Calculated properties

When chromium at the silicon position in 3C-SiC (F-43m) (1×10^20 uncharged defects per cm³, each with 2 unpaired electrons) is calculated with HSE06 (partly with r2SCAN force constants) + T-matrix and Boltzmann transport (remark: the same calculation in r2SCAN missed its lab check; leaves out scattering by the defect's spin or reorientation; from a small supercell, whose images affect the defect strongly), the mean phonon-defect scattering rate from the force-constant change alone (2 THz) is 0.060 ns⁻¹, the mean phonon-defect scattering rate from the force-constant change alone (3 THz) is 0.31 ns⁻¹, the mean phonon-defect scattering rate from the force-constant change alone (4 THz) is 1.0 ns⁻¹, the mean phonon-defect scattering rate from the force-constant change alone (6 THz) is 6.5 ns⁻¹, the mean phonon-defect scattering rate from the force-constant change alone (8 THz) is 53 ns⁻¹ and the mean phonon-defect scattering rate from the force-constant change alone (12 THz) is 31 ns⁻¹. We ran PBE0-D3(BJ)/SMD//B3LYP-D4 on the aqueous cleavage of the Ge-H bond of GeH(SiH3)F-H (a cluster model of SiGe) by water (3 further explicit waters, in pure water, associative path) (remark: this method missed its lab check; ωB97M-V's barriers for Ge and SiGe are far above those from measured etch rates) and found that its Gibbs energy barrier at 25 °C (largest rise from the reactants or any minimum reached first) is 123.9 kJ/mol and its log10 of the Eyring rate per bond in s⁻¹ (25 °C, in pure water) is -8.9.